Formula	Symmetry	System	Functional	Remark	Highest optical phonon frequency at Γ [cm⁻¹]
MnFe3	Pm-3m	-	PET-OMat-S (machine-learned potential)	without LO-TO splitting	246
Cs2NaZnF6	Fm-3m	pressurized to 8 GPa	PBEsol	without LO-TO splitting	444